When the reaction SiMe(NMe2)3 → SiMe(NMe2)2* + NMe2* (SiMe(NMe2)3 = tris(dimethylamino)(methyl)silane) on bare W(110) (1.13 nm² cell) is calculated with r2SCAN+rVV10, the d_TS(Si–N) of the bond cleaved in the reaction is 2.11 Å, the lower bound on the magnitude of the imaginary vibrational frequency at the transition state is 100 cm⁻¹ and the zero-point correction to the TS energy referenced to the separated reactants is -0.01 eV.

When the Te(NH₂) + Br⁺ + 2e⁻ channel in the electron ionization of gas-phase TeBr(NH₂) is calculated with r2SCAN-D4//ωB97X-D3(BJ) (remark: not checked against measurements), the 0 K thermochemical limit for the reaction is 14.15 eV.

We ran LAK with a full core hole on r2SCAN geometries on an O atom (neighbours Ga at 1.87 Å (which has 4 O), Ga at 1.90 Å (4 O), Ga at 1.92 Å (4 O); 2.81 Å from the defect) at an O vacancy (charge 0; the missing O was bonded to 3 Ga; nearest metals Ga at 1.5 Å, Ga at 1.6 Å, Ga at 2.2 Å, Ga at 3.4 Å and Ga at 3.5 Å) in Ga₂O₃ in the amorphous phase (broadened by 1 eV, energy scale aligned to the experimental peak of ZnO) (remark: such values missed their lab check; a learned potential made the glass) and found that its E_onset (O K-edge, σ = 0.25 Mb) is 533.19 eV, its O K-edge XAS intensity-weighted average energy (IWAE, 528–548 eV) is 538.75 eV, its O K-edge NEXAFS peak position (1st of 2) is 534.6 eV and its O K-edge NEXAFS peak energy (2nd peak out of 2) is 538.9 eV.

When the gas-phase reaction HfCp2Me2 + NH3 → HfCpMe2(NH2) + CpH is calculated with ωB97M-V//PBE0-D3(BJ) (remark: not checked against measurements), the enthalpy change of the reaction at 298 K is 91.2 kJ/mol, the ΔG_rxn at 298 K and 1 bar is 74 kJ/mol, the ΔG_rxn at 500 K and 1 bar is 62 kJ/mol and the ΔG_rxn at 700 K and 1 bar is 50 kJ/mol.